DFT results

When B_Mo in MoSi2(10-11) (hexagonal, Si termination, site depth 2.4 Å) (B shifts off the site during geometry optimization) is calculated with rev-vdW-DF2 (remark: metastable, as the impurity lies lower away from the site), the height h of B above the top atoms of the bare surface is -2.64 Å, the B offset from the lattice site is 0.84 Å, the B–Si nearest-neighbour distance is 2.08 Å, the AIM atomic charge q_B is -1.01 e and the max. host atom displacement is 1.11 Å.

When Si-terminated CoSi2(111) with subsurface interstitial B (B in its lowest-energy position at 2.58–5.16 Å depth, 2.0 atoms nm⁻²) is calculated with rev-vdW-DF2, the height h of B above the top atoms of the bare surface is -4.11 Å, the B–Si nearest-neighbour distance is 1.89 Å, the B–Co nearest-neighbour distance is 2.08 Å and the AIM atomic charge q_B is -0.83 e.

When Cu(110) with one top-layer Cu atom replaced by B is calculated with rev-vdW-DF2, the height h of B above the top atoms of the bare surface is -0.59 Å, the B offset from the lattice site is 0.68 Å, the B–Cu nearest-neighbour distance is 2.03 Å, the AIM atomic charge q_B is -0.20 e and the max. host atom displacement is 0.29 Å.

We ran rev-vdW-DF2 on B in place of one Rh atom 0.7 Å below the stepped Rh(211) surface (B relaxes off the site) (remark: metastable, as a structure with a displaced host atom lies lower) and found that its height h of B above the top atoms of the bare surface is -1.55 Å, its B offset from the lattice site is 1.09 Å, its B–Rh nearest-neighbour distance is 2.06 Å, its AIM atomic charge q_B is 0.26 e and its max. host atom displacement is 0.10 Å.

When B_Ti in the outermost atomic layer of Ti(0001) is calculated with rev-vdW-DF2 (remark: magnetic, but relaxed without spin), the height h of B above the top atoms of the bare surface is -0.52 Å, the B offset from the lattice site is 0.77 Å, the B–Ti nearest-neighbour distance is 2.32 Å, the AIM atomic charge q_B is -1.72 e and the max. host atom displacement is 0.58 Å.

We ran rev-vdW-DF2 on one boron atom incorporated on the titanium sublattice of Ti5Si3 at 5.1 Å below the Si/Ti-terminated (0001) face (B shifts off the site during geometry optimization) and found that its height h of B above the top atoms of the bare surface is -3.96 Å, its B offset from the lattice site is 2.00 Å, its B–Ti nearest-neighbour distance is 2.25 Å, its AIM atomic charge q_B is -1.28 e and its max. host atom displacement is 0.23 Å.

When one boron atom incorporated on the silicon sublattice of NiSi at 3.3 Å below the Ni/Si-terminated (010) face (b < a < c setting) is calculated with rev-vdW-DF2, the height h of B above the top atoms of the bare surface is -3.37 Å, the B offset from the lattice site is 0.13 Å, the B–Ni nearest-neighbour distance is 2.08 Å, the AIM atomic charge q_B is -0.10 e and the max. host atom displacement is 0.37 Å.

When the B_Al defect in the topmost plane of the Al-terminated (110) surface of Al3Ta is calculated with rev-vdW-DF2, the height h of B above the top atoms of the bare surface is -0.54 Å, the B offset from the lattice site is 0.54 Å, the B–Al nearest-neighbour distance is 2.17 Å, the B–Ta nearest-neighbour distance is 2.52 Å, the AIM atomic charge q_B is -1.63 e and the max. host atom displacement is 0.10 Å.

We ran rev-vdW-DF2 on B-doped stepped Mo(321) (one substitutional dopant in the top plane) and found that its height h of B above the top atoms of the bare surface is -0.51 Å, its B offset from the lattice site is 0.71 Å, its B–Mo nearest-neighbour distance is 2.26 Å, its AIM atomic charge q_B is -0.80 e and its max. host atom displacement is 0.07 Å.

We ran rev-vdW-DF2 on boron replacing one tantalum atom 3.7 Å below the nitrogen-terminated (10-11) face of ε-phase TaN (B shifts off the site during geometry optimization) and found that its height h of B above the top atoms of the bare surface is -3.00 Å, its B offset from the lattice site is 1.38 Å, its B–N nearest-neighbour distance is 1.46 Å, its AIM atomic charge q_B is 1.10 e and its max. host atom displacement is 0.16 Å.

We ran rev-vdW-DF2 on B_Ir in Ir(100) (site depth 1.8 Å) (B shifts off the site during geometry optimization) (remark: the real surface reconstructs, unlike this one) and found that its height h of B above the top atoms of the bare surface is 0.46 Å, its B offset from the lattice site is 2.29 Å, its B–Ir nearest-neighbour distance is 2.04 Å, its AIM atomic charge q_B is 0.29 e and its max. host atom displacement is 0.07 Å.

When subsurface interstitial B under the Si-terminated TaSi2(10-12) surface (1.0 B atoms/nm², most stable site 2.15 to 4.3 Å deep) is calculated with rev-vdW-DF2, the height h of B above the top atoms of the bare surface is -3.58 Å, the B–Si nearest-neighbour distance is 2.00 Å and the AIM atomic charge q_B is -1.78 e.

We ran rev-vdW-DF2 on B absorbed interstitially just under the (0001) surface of Ru (B in its lowest-energy position at 2.15–4.3 Å depth, 1.7 atoms nm⁻²) and found that its height h of B above the top atoms of the bare surface is -3.10 Å, its B–Ru nearest-neighbour distance is 2.02 Å and its AIM atomic charge q_B is -0.02 e.

We ran rev-vdW-DF2 on the transition-state structure for B diffusing into RuAl(100) (Al termination) (θ_B = 1.4 atoms/nm², between the lowest energy minima in the depth ranges 0–2.15 Å and 2.15–4.3 Å) and found that its height h of B above the top atoms of the bare surface is -3.42 Å, its B–Ru nearest-neighbour distance is 1.87 Å, its B–Al nearest-neighbour distance is 1.95 Å and its AIM atomic charge q_B is -0.47 e.

When one B-for-Al substitution 4.0 Å deep in Al3Ti(110) with Al termination is calculated with rev-vdW-DF2, the height h of B above the top atoms of the bare surface is -3.99 Å, the B offset from the lattice site is 0.03 Å, the B–Ti nearest-neighbour distance is 2.41 Å, the B–Al nearest-neighbour distance is 2.86 Å, the AIM atomic charge q_B is -1.23 e and the max. host atom displacement is 0.33 Å.

We ran rev-vdW-DF2 on one B-for-Si substitution 5.3 Å deep in ZrSi2(021) with Si termination (axes c < a < b) and found that its height h of B above the top atoms of the bare surface is -5.30 Å, its B offset from the lattice site is 0.01 Å, its B–Si nearest-neighbour distance is 2.38 Å, its B–Zr nearest-neighbour distance is 2.74 Å, its AIM atomic charge q_B is -0.84 e and its max. host atom displacement is 0.23 Å.

When subsurface interstitial B under the Al-terminated θ-CuAl2(001) surface (1.4 B atoms/nm², most stable site 2.15 to 4.3 Å deep) is calculated with rev-vdW-DF2, the height h of B above the top atoms of the bare surface is -3.47 Å, the B–Al nearest-neighbour distance is 2.07 Å, the B–Cu nearest-neighbour distance is 2.36 Å and the AIM atomic charge q_B is -2.48 e.

We ran rev-vdW-DF2 on B absorbed interstitially just under the (111) surface of Al (B in its lowest-energy position at 2.15–4.3 Å depth, 2.0 atoms nm⁻²) and found that its height h of B above the top atoms of the bare surface is -3.56 Å, its B–Al nearest-neighbour distance is 2.15 Å and its AIM atomic charge q_B is -3.25 e.

We ran rev-vdW-DF2 on a single B_Al defect in the first atomic layer of RhAl(110) (Al/Rh termination) and found that its height h of B above the top atoms of the bare surface is -0.60 Å, its B offset from the lattice site is 0.80 Å, its B–Rh nearest-neighbour distance is 2.12 Å, its B–Al nearest-neighbour distance is 2.35 Å, its AIM atomic charge q_B is -0.03 e and its max. host atom displacement is 0.11 Å.

When boron substituted for one silicon atom 4.2 Å beneath the silicon-terminated (011) surface of RhSi with the MnP-type structure (b < a < c setting) is calculated with rev-vdW-DF2, the height h of B above the top atoms of the bare surface is -4.28 Å, the B offset from the lattice site is 0.08 Å, the B–Rh nearest-neighbour distance is 2.29 Å, the B–Si nearest-neighbour distance is 2.64 Å, the AIM atomic charge q_B is 0.02 e and the max. host atom displacement is 0.15 Å.

We ran rev-vdW-DF2 on the ScSi(010) slab with one B atom substituted at the Si site 2.1 Å below its Sc-terminated surface (axes c < a < b) (remark: run without spin, though it may be magnetic) and found that its height h of B above the top atoms of the bare surface is -1.87 Å, its B offset from the lattice site is 0.21 Å, its B–Si nearest-neighbour distance is 2.18 Å, its AIM atomic charge q_B is -1.65 e and its max. host atom displacement is 0.19 Å.

We ran rev-vdW-DF2 on one B-for-Si substitution 0.4 Å deep in NbSi2(10-12) with Si termination (B shifts off the site during geometry optimization) and found that its height h of B above the top atoms of the bare surface is -1.65 Å, its B offset from the lattice site is 1.29 Å, its B–Si nearest-neighbour distance is 2.00 Å, its B–Nb nearest-neighbour distance is 2.42 Å, its AIM atomic charge q_B is -1.55 e and its max. host atom displacement is 0.21 Å.

We ran rev-vdW-DF2 on Co/Si-terminated CoSi(100) with B in a subsurface interstitial position (1.3 B nm⁻², minimum-energy subsurface site no deeper than 2.15 Å) (remark: a host atom moved far off its site; metastable, as a structure with a displaced host atom lies lower) and found that its height h of B above the top atoms of the bare surface is -0.43 Å, its B–Co nearest-neighbour distance is 1.86 Å, its B–Si nearest-neighbour distance is 2.09 Å and its AIM atomic charge q_B is -0.52 e.

When one boron atom incorporated on the nickel sublattice of NiAl at 4.2 Å below the Al/Ni-terminated (110) face is calculated with rev-vdW-DF2, the height h of B above the top atoms of the bare surface is -4.16 Å, the B offset from the lattice site is 0.01 Å, the B–Al nearest-neighbour distance is 2.42 Å, the B–Ni nearest-neighbour distance is 2.87 Å, the AIM atomic charge q_B is -1.78 e and the max. host atom displacement is 0.07 Å.